First-principles data

compound	space group	case	functional	a [Å]	b [Å]	lattice constant c [Å]	mass density [g/cc]	nearest-neighbor distance averaged over all atoms [Å]	d_min(In–first shell) [Å]
InAuO	Cmme	at 12 GPa	r2SCAN meta-GGA	5.967	8.581	3.951	10.76	2.089	2.232